Calculated properties

rev-vdW-DF2 predicts that CH₂C(O)CHNCH* dissociation to CH₂C(O)CHNC* + H* at the (111) surface of copper has a C-H bond length in the transition state (breaking bond) of 1.60 Å, an abs(ν_imag) at the TS, rigid slab of 942 cm^-1, a transition-state net Bader charge of the adsorbate of -1.13 e and a zero-point vibrational energy correction to the forward reaction barrier of -0.18 eV. ωB97M-V//ωB97X-D3(BJ) gives the gas-phase dissociative electron attachment e⁻ + WCl5(OiPr) → WCl4(OiPr)⁻ + Cl (remark: not checked against measurements; far from the other functionals) an Eth (thermochemical, 0 K) of -0.87 eV. rev-vdW-DF2//r²SCAN+rVV10 predicts that the reaction O-H* + HfCp2Cl2 → O-Hf(C5H5)2Cl* + HCl (HfCp2Cl2 = dichlorobis(cyclopentadienyl)hafnium) on Cu₂O(100) with 5.6 bridging OH/nm² (model of native copper oxide) (1.43 nm² cell) (remark: r2SCAN+rVV10 missed its lab check on barriers) has a reaction barrier from the adsorbed state of 0.62 eV and an apparent activation energy relative to the separated reactants of -0.32 eV. scalar-relativistic PBE0 predicts that an isolated pair of neutral Br and Tl atoms (lowest electronic state found, spin-unrestricted) (remark: unlike r2SCAN's) has a number of unpaired electrons (nα − nβ) at r = 0.45 Å of 2, a number of unpaired electrons (nα − nβ) at r = 0.5 Å of 2 and a number of unpaired electrons (nα − nβ) at r = 0.7 Å of 0.00. r²SCAN ΔSCF on HSE06 geometries gives a Si atom (bonded to 2 O at 1.63 to 1.77 Å with an angle of 102°; 3.3 Å from the defect's centre; 2.5 Å into the amorphous SiO2 from the interface) at interstitial Hf (charge +2; 1.0 Å into the amorphous SiO2 from the interface) in a stack of m-HfO₂(001) on a-SiO₂ (remark: atoms' shifts narrowly missed their lab check; one small model of the interface; includes a wider rearrangement of the stack; atoms move off their sites; a final state kept from drawing electrons into an empty level; the frozen core made Si's shifts 12% too large in test molecules) a ΔBE(Si 2p) vs. the interior mean of defect-free amorphous SiO₂ of -0.69 eV. r²SCAN with semicore states gives an O atom (bonded to 2 In, 1 Ga and 1 Zn at 1.91 to 2.30 Å) in amorphous phase of In-Ga-Zn-O with 2:2:1 cation stoichiometry (defect-free, quenched sample 2) (remark: such values missed their lab check; a learned potential made the glass) a C_Q(¹⁷O) of -4.36 MHz. scalar-relativistic LDA predicts that an isolated pair of neutral Ar and Rb atoms (lowest electronic state found, head-on collision, by centre-of-mass energy) (remark: not checked against measurements) has a turning-point distance for a collision energy of 1000 eV of 0.539 Å and a turning-point distance for a collision energy of 3000 eV of 0.3656 Å. RPBE//r²SCAN+rVV10 predicts that the reaction O-MoF5* + H2O → O-MoF4(OH)* + HF (co-reactant's ligand exchange; following O-H* + MoF6 → O-MoF5* + HF; the grafted Mo is bonded to two O of the surface) on hydroxylated monoclinic HfO₂(-111) with 2.3 terminal and 2.3 bridging OH/nm² (1.31 nm² cell) (remark: not checked against measurements; the reference surface relaxed to a lower form) has an adsorption energy before reaction (negative if bound) of -0.83 eV, an overall reaction energy, from separated reactants to separated products of 0.35 eV, a ΔE_rxn from the separated reactants to the separated products, at the most favourable site found of 0.54 eV, an E_rxn with the gaseous product still adsorbed, relative to the separated reactants of -0.06 eV and an E_des (product) of 0.41 eV. r²SCAN+rVV10 predicts that Cl adsorbed on clean NiAl(110), coverage 8.7 nm⁻² (0.92 nm² cell) has an average Bader charge, before surface modification, on surface Al atoms that receive 2 added Cl of 1.51 e, an average Bader charge on surface Al atoms with 2 added Cl, after surface modification of 2.02 e, a ⟨d(Al–Ni)⟩ of the intact back bonds before modification for surface Al bonded to 2 of the added Cl atoms of 2.508 Å and an avg. Al-Ni back bond length, modified surface, intact bonds, surface Al with 2 added Cl of 2.498 Å. LAK on r²SCAN geometries predicts that an O atom (neighbours Ga at 1.87 Å (which has 3 O), Ga at 1.89 Å (4 O), In at 2.06 Å (6 O); 2.97 Å from the defect) at an O vacancy (charge +1; the missing O was bonded to 3 In and 1 Ga; nearest metals Ga at 1.8 Å, In at 2.3 Å, In at 2.5 Å, In at 2.7 Å and Ga at 3.3 Å) in low-density a-InGaZnO₄ model with ρ = 5.53 g·cm⁻³ (remark: a learned potential made the glass; this form is never the stable one in HSE06) has a s contribution to the local spin moment in the PAW sphere of 0.004 electrons and a p contribution to the atom's net spin in its projector augmented-wave (PAW) sphere of 0.053 electrons. HSE06 on r²SCAN geometries gives an In atom (bonded to 5 O; 3.29 Å from the defect) at interstitial H (charge -1; as a hydroxyl; nearest metals Zn at 2.5 Å, Zn at 2.6 Å, In at 2.6 Å, In at 2.6 Å and In at 2.8 Å) in amorphous In-Zn mixed oxide with a molar In-to-Zn ratio of 2:1 (remark: such values missed their lab check, which had only other elements; a learned potential made the glass; it may ionize in a larger cell; metals trap two of the electrons, and in HSE06 such forms are almost never as stable as charge +1; includes a lasting rearrangement of the glass) a C_Q(¹¹⁵In) of 94 MHz. PBEsol on r²SCAN geometries gives the I2 stacking fault on (0001) in GaN (space group P63mc) (with 10×10²⁰ free electrons per cm³) (remark: not checked against measurements) a fault energy per unit area of 27.7 mJ/m². PBE0-D3(BJ) on r²SCAN+rVV10 geometries predicts that the reaction C=C + HF → C(F)-CH of one molecule with one C=C bond in a-C:H network whose H atomic fraction is 36% (represented by C₉₆H₅₄) (at one 1.35 Å bond picked for a low transition state, with the attacked C bonded to 3 C, and the double bond's other C to 3 C at angles of 109° and 115° to the bond) (remark: the same calculation in r2SCAN+rVV10 missed its lab check on reaction energies; the glass is a bond-switching model) has a ΔE_rxn (vs. free molecule + empty glass, negative = favourable) of 0.10 eV. ωB97M-V//ωB97X-D3(BJ) gives the electron-impact fragmentation of AlHCl gas into the cation AlH⁺ and the atomic anion Cl⁻ (remark: not checked against measurements) an Eth (thermochemical, 0 K) of 8.14 eV. RPBE//rev-vdW-DF2 gives the cleavage of surface-bound NH into adsorbed H and N atoms on the Al-terminated (110) facet of γ-TiAl (remark: not checked against measurements) an energy change of the surface reaction, each species adsorbed on its own of -0.61 eV. r²SCAN+rVV10 predicts that a slab model of the orthorhombic Pca21 ZrO₂ (011) surface (free-standing, 8 cation layers) (polar axis c, 1×2 cell, with 3 × (OH⁻ added on the positive face and H⁺ added on the negative face) per 76 Å² cell) (remark: not checked against measurements; it may have no barrier to the lower form; only metastable) has a mean bond length ⟨d⟩ between OH and its 2 cation neighbours on the face with negative bound charge of 2.24 Å and a mean net charge from Bader analysis of OH with 2 cation neighbours on the polarisation's negative face of -0.71 e. r²SCAN+rVV10 gives Sr-site-substituted SrTiO₃ in the perovskite structure (3 Ba per 4 f.u.) (lowest arrangement found, (001) film at +3% biaxial strain, space group Pmm2) (remark: not checked against measurements; for one orientation of the dopants) a normalized projection of the VBM onto O atoms of 0.99, a Ti character of the CBM of 0.91 and an O character of the CBM of 0.08. PBEsol + Boltzmann transport with a constant relaxation time gives tetragonal La₂IrIn₈ (space group P4/mmm, No. 123) (r2SCAN structure) (remark: the same calculation in r2SCAN missed its lab check on Hall coefficients for a constant mean free path; so anisotropic that a polycrystal's value can lie far from the mean) a low-field ordinary Hall constant at 295 K for a field applied along the a direction (positive if hole-like) of -2.55 ×10⁻¹⁰ m³/C, an initial slope dρ_H/dB of the ordinary Hall resistivity at 295 K for B ∥ c (negative if electron-like) of -4.77 ×10⁻¹⁰ m³/C and a direction-averaged ordinary low-field Hall coefficient RH at 295 K (negative for electrons) of -3.29 ×10⁻¹⁰ m³/C. ωB97M-V without VV10//ωB97X-D3(BJ) gives gaseous SnBr3I (name: tribromoiodotin) a μ of 0.82 D. ωB97M-V/SMD//B3LYP-D4 predicts that Ge–H bond scission by OH⁻(aq) in the SiGe model cluster GeH(SiH₃)₂–H (3 further explicit waters, etchant at 1 mol/L, direct path with no adduct) (remark: this method missed its lab check) has a relative Gibbs energy of the pre-reactive complex (25 °C, separated reactants as zero) of 33.9 kJ/mol, a Gibbs free energy of activation for Ge–O bond formation, Ge–H bond cleavage and H transfer at 25 °C relative to the separated reactants of 125.5 kJ/mol and a relative free energy of the product complex (PC) at 25 °C, with the sum of the isolated reactants set to zero of 24.5 kJ/mol. HSE06 on r²SCAN geometries gives a Ga atom (bonded to 4 O; 3.82 Å from the defect) at interstitial H (charge -1; as a hydroxyl; nearest metals Ga at 2.4 Å, Zn at 2.4 Å, Ga at 2.7 Å, Ga at 2.9 Å and Ga at 2.9 Å) in amorphous Ga-Zn mixed oxide with a molar Ga-to-Zn ratio of 2:1 (remark: such values missed their lab check; a learned potential made the glass; metals trap two of the electrons, and in HSE06 such forms are almost never as stable as charge +1; includes a lasting rearrangement of the glass) a ⁷¹Ga quadrupolar coupling constant C_Q of 16.5 MHz. r²SCAN predicts that Gd-Ta co-doped m-ZrO₂ (P21/c), 3.12 cat% Gd and 3.12 cat% Ta (stress-free, one quasi-random Zr30GdTaO64 cell) has a mean strain-clamped static permittivity, electronic plus ionic of 20.4, a smallest principal static relative permittivity, strain-clamped of 16.7, an ε2^S (static, ε1^S ≤ ε2^S ≤ ε3^S, principal values) of 21.4 and an ε_max^S (static, largest principal value) of 23.2. PBEsol on r²SCAN geometries gives the recoil ejection of O from the surface of bare α-Al2O3(0001) (kick 25° from the outward normal at a random open azimuth to the O atom, which has 3 O-Al bonds to the surface and lies 0.14 Å below the highest atom, 1.37 nm² cell at 0 K) (remark: not checked against measurements) a ΔE for removal of neutral O to infinity (all atoms frozen) of 9.47 eV. LDA on r²SCAN+rVV10 geometries predicts that a slab model of the orthorhombic Pca21 Hf₀.₅Zr₀.₅O₂ (101) surface (free-standing, 8 cation layers) (polar axis c, Hf and Zr in alternate planes, bare) (remark: not checked against measurements; includes the effect of the field from its faces' net charge) has a surface excess energy per unit area relative to the parent crystal, averaged over both sides of 2.056 J m⁻² and a total energy relative to the bulk m-phase (P21/c) of 633.6 meV per cation.